r2SCAN run on ruthenium dioxide (RuO2) (P42/mnm), fluorine interstitial, fluorine in its most stable position, adjacent to 3 Ru and 4 O, with off-site displacement of host O (remark: run without spin, though r2SCAN would give the crystal moments) finished: Bader charge on F = -0.58 e, volume of the F atom's Bader basin = 8.3 Å^3
r2SCAN run on divanadium nitride (V2N) (P-31m), F_i migration, at the energy maximum along the (001) in-plane migration path, 6 V and 2 N around F finished: Bader charge on F = -0.86 e, volume of the F atom's Bader basin = 8.0 Å^3
r2SCAN on r2SCAN+rVV10 geometries run on Cl-covered Si(100)-p(2×1) with all dimers doubly occupied (one Cl per dimer Si), F atom (bonded to Si of the surface; 2.0 Å below the adsorbate-free surface's top heavy atom) of reacted SF4 (split into F2S (with no bond to the surface) and 2 × F (on Si)), surface concentration Γ = 0.85 nm⁻² (remark: other products may be lower) finished: Bader effective charge of fluorine in the ground state = -0.89 e, atoms-in-molecules (AIM) charge on F with the core vacancy present and its charge counted = -0.11 e, increase in the adsorbate's Bader electron population with the core hole (an overestimate of the charge transfer) = 0.17
r2SCAN on r2SCAN+rVV10 geometries run on wurtzite ZnO(10-10) bearing 11.9 F per nm² after fluorination, surface F atom (bonded to Zn, and to Mo of the adsorbate; 0.1 Å below the adsorbate-free surface's top heavy atom) beside intact adsorbed MoO2Cl2, surface concentration Γ = 0.75 nm⁻² (remark: the surface is metastable, as it has a lower form; partly dissociated, with a bond stretched by over 18%; at best metastable, as a reacted form is lower; a bond of the surface opens) finished: Bader effective charge of fluorine in the ground state = -0.73 e, atoms-in-molecules (AIM) charge on F with the core vacancy present and its charge counted = -0.02 e
r2SCAN run on cubic calcium fluoride, vacancy on the calcium sublattice neighboring yttrium replacing calcium, charge state -1 finished: average net Bader charge of 2 fluorine atoms at a distance of 4.3 Å from the defect centre = -0.83 e, average net Bader charge of 2 calcium atoms at a distance of 5.0 Å from the defect centre = 1.69 e
r2SCAN on r2SCAN+rVV10 geometries run on bare InAs(110), F atom (bonded to In of the surface) of the adsorbed product of the step WF6 → WF5* + F*, coverage 0.64 per nm² (remark: the product may have lower forms) finished: Bader effective charge of fluorine in the ground state = -0.74 e, atoms-in-molecules (AIM) charge on F with the core vacancy present and its charge counted = 0.00 e, increase in the adsorbate's Bader electron population with the core hole (an overestimate of the charge transfer) = 0.18
r2SCAN on r2SCAN+rVV10 geometries run on bare Co(0001), F atom (bonded to W, and to 2 Co of the surface) of intact adsorbed WF6, coverage 1.19 per nm² (remark: partly dissociated, with a bond stretched by over 18%) finished: Bader effective charge of fluorine in the ground state = -0.70 e, atoms-in-molecules (AIM) charge on F with the core vacancy present and its charge counted = -0.06 e, increase in the adsorbate's Bader electron population with the core hole (an overestimate of the charge transfer) = 0.55
r2SCAN on r2SCAN+rVV10 geometries run on ZrO2(-111) (monoclinic, hydroxylated, bridging OH at 4.5 nm⁻²), F atom (bonded to Hf, and to Zr of the surface; one of 2 alike) of intact adsorbed HfF4, surface concentration Γ = 0.75 nm⁻² (remark: a bond of the surface opens) finished: Bader effective charge of fluorine in the ground state = -0.75 e, atoms-in-molecules (AIM) charge on F with the core vacancy present and its charge counted = 0.00 e, increase in the adsorbate's Bader electron population with the core hole (an overestimate of the charge transfer) = 0.18, CLS_max − CLS_min for F 1s over like atoms (initial state) = 0.11 eV